First-principles data

Crystal	System	Method	Remark	r_min(Ar–O), charge state q = +2 [Å]
fluorite CeO2	Ar_i center	HSE06 hybrid DFT	the guest may have taken a host atom's site; this charge state isn't settled	2.54